Compound	Symmetry	System	Functional	ΔE_sub [eV]
Ba2Zn4InGe3	P-4m2	Cd_{In}, on 1 of 4 sublattice sites	HSE06	0.35
K2NiF4-type Ca2SiO4	I4/mmm	Sn substituting for Ca, 1 in 10	PBEsol	5.11